Calculated properties

Sn$_{3}$GeO$_{8}$ (P$\bar{4}$m2) (+2% biaxial strain in the (110) plane, other dimensions held) was studied in DD-PBE0, where its theoretical smallest direct gap equals 3.701 eV.
Zn$_{5}$HgTe$_{6}$ (C222) was studied in DFT-HSE06, where its theoretical smallest direct gap equals 1.738 eV.
Within DD-RSH-CAM, Al2Te5 (Cmc21) is found to have a theoretical smallest direct gap of 1.677 eV.
Within DFT-HSE06, Ge$_{5}$Si (I$\bar{4}$m2) is found to have a theoretical smallest direct gap of 1.104 eV.
NiAs-type magnesium selenide (+1% biaxial strain in the (0001) plane) was studied in HSE12, where its theoretical smallest direct gap equals 3.606 eV. Measurements on unstrained MgSe (zinc blende, F-43m) find a band gap of 4.05 eV (300 K).
Within DFT-HSE06, SrMg2Zr2O7 (Imm2) is found to have a theoretical smallest direct gap of 5.394 eV.
Within DFT-PBEsol, Cd$_{3}$MgSSe$_{3}$ (R3m) (-1% biaxial strain in the (0001) plane) is found to have a theoretical smallest direct gap of 0.822 eV.
Within r2SCAN0, LiCa4B3N6 (Im-3m) (on the lattice of LiSr4B3N6) is found to have a theoretical smallest direct gap of 4.531 eV.